First-principles data

crystal & space group & system & functional & remark & Seebeck coefficient (1e+18 cm⁻³ doping, 300 K) [μV K⁻¹] & Seebeck coefficient (1e+19 cm⁻³ doping, 300 K) [μV K⁻¹] & Seebeck coefficient (1e+20 cm⁻³ doping, 300 K) [μV K⁻¹] & Seebeck coefficient (1e+21 cm⁻³ doping, 300 K) [μV K⁻¹] \\
\hline
monoclinic CdCN3H6I3 & Cc & electrons & HSE06 + spin-orbit coupling & - & -380 & -192 & -60 & -34 \\
Sn2TeSe6 & C2/m & electrons & HSE06 + spin-orbit coupling & - & -466 & -274 & -116 & -30 \\
rhombohedral MgCN2 & R-3m & holes & HSE06 + spin-orbit coupling & - & 641 & 443 & 250 & 89 \\
Ba2VO2F5 & P-1 & electrons & HSE06 + spin-orbit coupling & The electrons are so heavy that they may hop rather than move in bands, which the calculation assumes & -778 & -579 & -380 & -176 \\
γ-SeO2 & - & electrons & HSE06 + spin-orbit coupling & - & -574 & -376 & -181 & -46 \\
rocksalt YN & - & electrons & HSE06 + spin-orbit coupling & - & -442 & -248 & -89 & -22 \\
high-temperature clinoenstatite (MgSiO3) & - & holes & HSE06 + spin-orbit coupling & - & 672 & 474 & 278 & 106 \\
cubic MgGeF6 & Fm-3m & holes & r2SCAN + spin-orbit coupling & - & 814 & 616 & 418 & 221 \\
orthorhombic Na2TeO4 & Pbcn & holes & r2SCAN + spin-orbit coupling & The holes are so heavy that they may hop rather than move in bands, which the calculation assumes & 702 & 504 & 309 & 136 \\
BiRe2O6 & C2/c & electrons & HSE06 + spin-orbit coupling & - & -11 & -11 & -11 & -6 \\
monoclinic GeSeS & P21/c & holes & HSE06 + spin-orbit coupling & - & 490 & 300 & 168 & 114 \\
monoclinic NbAs2 & C2/m & holes & r2SCAN + spin-orbit coupling & The undoped crystal's own electrons and holes change the coefficient by 10 μV/K or more up to 10²⁰ per cm³ at 300 K, up to 10²¹ at 600 K and up to 10²¹ at 900 K, and the second set's often at heavier doping and lower temperature too. Those values, of which some even have their sign reversed, hang on the overlap, and on giving electrons and holes the same relaxation time. r2SCAN can close a real gap. HSE06 gives these bands no gap & 2 & 4 & 22 & 35 \\
WMo2Se4S2 & P3m1 & electrons & HSE06 + spin-orbit coupling & - & -444 & -249 & -72 & -38 \\
orthorhombic RuB2 & - & holes & r2SCAN + spin-orbit coupling & The undoped crystal's own electrons and holes change the coefficient by 10 μV/K or more up to 10²¹ per cm³ at 300 K, up to 10²¹ at 600 K and up to 10²¹ at 900 K, and the second set's often at heavier doping and lower temperature too. Those values, of which some even have their sign reversed, hang on the overlap, and on giving electrons and holes the same relaxation time. r2SCAN can close a real gap. HSE06 gives these bands no gap & 0 & 0 & 0 & 1 \\
tetragonal RhTaO4 & I41md & electrons & HSE06 + spin-orbit coupling & - & -626 & -428 & -234 & -83 \\
orthorhombic Ca2AuN & Cmcm & holes & r2SCAN + spin-orbit coupling & The undoped crystal's own electrons and holes change the coefficient by 10 μV/K or more up to 10²⁰ per cm³ at 300 K, up to 10²⁰ at 600 K and up to 10²¹ at 900 K, and the second set's often at heavier doping and lower temperature too. Those values, of which some even have their sign reversed, hang on the overlap, and on giving electrons and holes the same relaxation time. r2SCAN can close a real gap. HSE06 gives these bands no gap & 23 & 27 & 53 & 16 \\